First-principles data

crystal	system	method	remark	⁶⁷Zn quadrupolar coupling constant C_Q [MHz]
amorphous InGaZnO<sub>4</sub> (a-InGaZnO<sub>4</sub>)	Zn atom (bonded to 4 O; 3.05 Å from the defect) at an O vacancy holding one H (charge +1; as H on metal; the missing O was bonded to 3 In and 1 Zn; nearest metals In at 2.1 Å, In at 2.3 Å, In at 2.4 Å, Zn at 2.4 Å and Zn at 3.0 Å)	HSE06 on r2SCAN geometries	such values missed their lab check; a learned potential made the glass	-15.7